DFT results

Compound; System; Theory; Remark; Result
amorphous phase of Si4O5N2; reaction Si-N + HCl → Si-Cl + H-N of one molecule with one Si-N bond, at one 1.73 Å bond picked as typical, with the attacked Si bonded to 2 O and 2 N, and the leaving N to 3 Si at angles of 123° and 125° to the bond; r²SCAN on r²SCAN+rVV10 geometries; "barely checked against measurements; a learned potential made the glass; probably about 0.2 eV too low, to judge by coupled cluster on molecules; the attacked bond doesn't fully break; a higher saddle may lie on the way"; "reaction barrier measured from the free molecule and the empty glass 1.45 eV; transition-state energy above the molecule's lowest state beside the bond 0.71 eV"
rupture of the silicon-silicon bond of SiH2-SiH2 by the aqueous HF2⁻ anion in the SiH2(SiH2)5 ring used to model amorphous silicon; 3 further explicit waters, etchant at 1 mol/L, associative path; PBE0-D3(BJ)/SMD//B3LYP-D4; this method missed its lab check; "Gibbs free energy of the reactant complex relative to the separated reactants at 25 °C 28.3 kJ mol⁻¹; Gibbs free energy of the first transition state (Si-F bond formation and 2 H transfers) relative to the separated reactants at 25 °C 71.7 kJ mol⁻¹; Gibbs free energy of the first intermediate (adduct) relative to the separated reactants at 25 °C 61.0 kJ mol⁻¹; second-intermediate free energy referenced to the free reactants (bond broken, entering group bonded to the centre, 25 °C) 95.6 kJ mol⁻¹; G(TS3, 2 H transfers) − ΣG(isolated reactants) at 25 °C 107.0 kJ mol⁻¹; relative Gibbs energy of the post-reaction complex (25 °C, separated reactants as zero) -25.4 kJ mol⁻¹"
wurtzite gallium nitride; complex formed by B substituting for Ga and Li substituting for Ga (B_Ga–Li_Ga), charge -1, spin 1/2, about C1 symmetry, nucleus: Ga with 4 N at 1.93 to 2.00 Å, 4.38 Å from the atom with the most spin; HSE06; -; "nuclear quadrupole coupling constant (NQCC) of gallium-69 9.32 MHz; quadrupole asymmetry parameter 0.68; site spin magnetisation (Voronoi-cell integration) 0.011 electrons; site-projected net spin of s character (PAW sphere) 0.002 electrons; integrated p spin density inside the atomic PAW sphere 0.010 electrons; d-orbital spin population in the atom's PAW sphere 0.002 electrons"
diffusion of the pair of substitutional Cu and a vacancy on N sites along the Σ13 (510)[001] symmetric tilt grain boundary in rock-salt TiN; -; PBEsol; "not checked against measurements; a path might leave an antisite behind"; "migration barrier along [1-50] 5.61 eV; lowest activation energy for migration along the boundary minus that in the bulk -0.27 eV; migration barrier in the easiest direction minus the bulk's, plus the segregation energy -4.31 eV"